MgB (R-3m), (11-20) surface, 9.4 Å film; WC; work function φ: 4.0 eV
LaBr2 (R3m), sheet, 2 layers; rev-vdW-DF2; work function φ: 4.2 eV
(110)-oriented MgLaSi2 surface (I41/amd), slab thickness = 6.0 Å; vdW-DF; work function φ: 3.2 eV
(010)-oriented C54 RuAl2 surface, slab thickness = 8.0 Å; HSE03; work function φ: 4.9 eV
(010)-oriented Nb2VSe4 surface (C2/m), slab thickness = 8.6 Å; BEEF-vdW (remark: not the ground state); work function φ: 4.7 eV
(11-20)-oriented SrCa8Pd6 surface (R-3), slab thickness = 8.6 Å; DFT (PBEsol); work function φ: 3.0 eV
(11-20)-oriented BaIrIn2 surface (R3m), slab thickness = 9.3 Å; r2SCAN+SOC; work function φ: 3.2 eV
(100)-oriented BaAu2GaGe surface (P4/nmm), slab thickness = 4.6 Å; HSE06 hybrid DFT (remark: doubtful); work function φ: 2.9 eV